- La<sub>5</sub>Ga<sub>2</sub> [C2/c]: DFT-r2SCAN average volume per atom 33.2 Å³/atom
- FrK2At3 [P-3m1]: r2SCAN + spin-orbit coupling spin-orbit-induced spin splitting in the valence band 0.00 meV, spin-splitting coefficient α<sub>VB</sub> 0.00 eV Å, conduction-band spin splitting 0.00 meV, spin-splitting strength α in the conduction band 0.00 eV Å
- BaAu<sub>5</sub>In<sub>2</sub> [Pnma]: DFT-r2SCAN DOS at E<sub>F</sub> with SOC 0.35 per eV per atom
- Li<sub>2</sub>SeO<sub>4</sub>·H<sub>2</sub>O [P2<sub>1</sub>]: DFT-r2SCAN m*<sub>DOS</sub> (electrons) 0.71 m0, effective density of states at the conduction band edge at room temperature 1.5e+19 per cm³, energy separation between the two lowest conduction bands 0.96 eV, effective mass of a hole (m*<sub>h</sub>) 23 m0, valence band DOS mass 25 m0, N<sub>v</sub> at room temperature 3.1e+21 per cm³
- InSbS<sub>3</sub> [Pnma]: GW (G₀W₀@r2SCAN) calculated smallest direct band-gap energy E<sub>g</sub>,dir 2.46 eV, quasiparticle renormalization factor Z at the VBM 0.76, QP renormalization factor Z<sub>CBM</sub> 0.79, calculated E<sub>gap</sub> with SO coupling 2.25 eV, calculated smallest same-k valence-to-conduction gap with SOC 2.43 eV
- Fe<sub>3</sub>SnGe<sub>2</sub> [P6/mmm]: DFT-r2SCAN shear modulus G 59.9 GPa, E-modulus 153 GPa, Poisson's ratio σ 0.28, ρ<sub>calc</sub> 7.62 g/cm³, bulk modulus (K) 116 GPa, universal elastic anisotropy index 0.59
- Li<sub>3</sub>BiO<sub>4</sub> [P4<sub>2</sub>/mnm]: GW (G₀W₀@r2SCAN) calculated smallest direct band-gap energy E<sub>g</sub>,dir 3.44 eV, quasiparticle renormalization factor Z at the VBM 0.73, QP renormalization factor Z<sub>CBM</sub> 0.78, calculated E<sub>gap</sub> with SO coupling 3.20 eV, calculated smallest same-k valence-to-conduction gap with SOC 3.47 eV
- Fe<sub>3</sub>VSb<sub>2</sub>(PO<sub>4</sub>)<sub>6</sub> [P1]: r2SCAN+U number of 5p electrons per antimony atom in filled states 1.3, antimony 5p band centre (filled states only, valence band top at zero) -5.68 eV, number of 3p electrons per phosphorus atom in filled states 1.0, phosphorus 3p band centre (filled states only, valence band top at zero) -6.56 eV, number of 2p electrons per oxygen atom in filled states 5.1, oxygen 2p band centre (filled states only, valence band top at zero) -4.48 eV
- Nb<sub>4</sub>As<sub>3</sub> [Cmcm]: DFT-r2SCAN N(E<sub>F</sub>) 0.50 per eV per atom
- Mg<sub>6</sub>PtAg<sub>2</sub> [P-3m1]: DFT-r2SCAN DOS at E<sub>F</sub> with SOC 0.30 per eV per atom
- Sc<sub>6</sub>CuC<sub>4</sub> [Cmcm]: DFT-r2SCAN number of 3d electrons per scandium atom in filled states 1.7, number of 3d electrons per copper atom in filled states 9.7, copper 3d band centre (filled states only, Fermi level at zero) -3.56 eV, number of 2p electrons per carbon atom in filled states 3.5, carbon 2p band centre (filled states only, Fermi level at zero) -1.80 eV
- TiPd4Al [C2/m]: DFT-r2SCAN 46 component of the elastic stiffness tensor in Voigt notation -1.0 GPa